rhombohedral LaAlO3 (R-3c), Ca(La)–Mg(Al) pair, charge 0, atom: Ca with 10 O at 2.32 to 2.93 Å, part of the defect
functional: r2SCAN ΔSCF
remark: such values missed their lab check, which had only other elements
Ca 2p BE shift referenced to the calcium-on-lanthanum defect with charge -1: -0.27 eV
initial-state Ca 2p binding-energy shift with respect to the Ca_La defect with charge -1: -0.33 eV
final-state contribution to the Ca 2p core-level shift relative to Ca on the La site in charge state -1: 0.06 eV